At the rev-vdW-DF2 level, gaseous ZnCl2 (from the crystal with space group P42/nmc, 2 formula units per primitive cell) shows a dipole moment μ of 0.01 D and a harmonic frequency of the softest vibrational mode of 107 cm⁻¹.
At the PBE0-D3(BJ) level, gaseous SiF3Br shows an electric dipole moment of 0.89 D, an energy of the highest occupied molecular orbital of -9.59 eV, a computed HOMO-LUMO energy gap of 8.90 eV, a ZPE of 28.0 kJ mol⁻¹, a S⦵(298 K) of 320 J/(mol K) and a harmonic vibrational frequency of the most intense IR band of 999 cm⁻¹.
According to PBE0-D3(BJ), gaseous Hf(CH2tBu)(NMe2)3 has an electric dipole moment of 1.59 D, an energy of the highest occupied molecular orbital of -6.05 eV, a computed HOMO-LUMO energy gap of 5.72 eV, a ZPE of 1028.2 kJ mol⁻¹, a S⦵(298 K) of 670 J/(mol K) and a harmonic vibrational frequency of the most intense IR band of 2969 cm⁻¹.
According to PBE0-D3(BJ), gaseous Ca(guan)2 (guan: N,N'-diisopropyl-2-dimethylamidoguanidinato) has an electric dipole moment of 0.13 D, an energy of the highest occupied molecular orbital of -5.40 eV, a computed HOMO-LUMO energy gap of 5.09 eV, a ZPE of 1517.7 kJ mol⁻¹, a S⦵(298 K) of 834 J/(mol K) and a harmonic vibrational frequency of the most intense IR band of 1530 cm⁻¹.
At the ωB97X-D3(BJ) level, gaseous SiH2BrI shows a dipole moment μ of 1.02 D.
At the ωB97M-V without VV10//ωB97X-D3(BJ) level, gaseous InH2 (name: indium dihydride) shows a μ of 0.46 D.
According to scalar-relativistic r²SCAN, a pair of neutral Li and Pb atoms in vacuum (lowest electronic state found, positive if the Pb end is positive) has a dipole moment at a separation of 0.125 Å of -0.09 D, a dipole moment at a separation of 0.15 Å of -0.10 D, a dipole moment at a separation of 0.2 Å of -0.19 D, a dipole moment at a separation of 0.25 Å of -0.36 D, a dipole moment at a separation of 0.3 Å of -0.52 D and a dipole moment at a separation of 0.35 Å of -0.56 D.
According to ωB97M-V without VV10//ωB97X-D3(BJ), gaseous Pt(CO)3(PH3) (name: tricarbonyl(phosphine)platinum) has a μ of 2.84 D.
At the ωB97X-D3(BJ) level, gaseous SiCl2FSiF3 shows a dipole moment μ of 0.72 D.
According to PBE0-D3(BJ), gaseous [Ga(OSiMe3)3]2 has an electric dipole moment of 0.01 D, an energy of the highest occupied molecular orbital of -7.69 eV, a computed HOMO-LUMO energy gap of 7.15 eV, a ZPE of 1823.5 kJ mol⁻¹, a S⦵(298 K) of 1282 J/(mol K) and a harmonic vibrational frequency of the most intense IR band of 871 cm⁻¹.
According to ωB97M-V without VV10//ωB97X-D3(BJ), gaseous MoCl3(NCMe)2 (name: bis(acetonitrile)trichloromolybdenum) has a μ of 1.02 D.
According to PBE0-D3(BJ), gaseous Sn(NHMe)4 has an electric dipole moment of 0.00 D, an energy of the highest occupied molecular orbital of -6.18 eV, a computed HOMO-LUMO energy gap of 5.69 eV, a ZPE of 565.6 kJ mol⁻¹, a S⦵(298 K) of 513 J/(mol K) and a harmonic vibrational frequency of the most intense IR band of 2988 cm⁻¹.